First-principles data

crystal & space group & case & method & semilocal IP [eV] & CBM depth below vacuum (semi-local functional) [eV] \\
\hline
ClGaHP & P3̄m1 & (0001) facet & r2SCAN+rVV10 & 7.82 & 5.58 \\